Compound  Space group  Case  Theory  Remark  Isotropic ⁹⁹Tc hyperfine coupling a [MHz]  ⁹⁹Tc dipolar hyperfine constant b (A∥ = a + 2b) [MHz]
monoclinic ZrO2  P21/c  Tc on Zr's site, charge +2, spin 1/2, about C1 symmetry, nucleus: Tc with 7 O at 1.81 to 2.34 Å, part of the defect and with the most spin  PBEsol on HSE06 geometries  transition-metal guests' couplings missed their lab check; the orbital term is left out, and may be large  -195  123
rutile TiO2  P42/mnm  Tc on Ti's site, charge +2, spin 1/2, about C2 symmetry, nucleus: Tc with 6 O at 1.74 to 2.12 Å, part of the defect and with the most spin  PBEsol on HSE06 geometries  transition-metal guests' couplings missed their lab check; the orbital term is left out, and may be large  -210  -128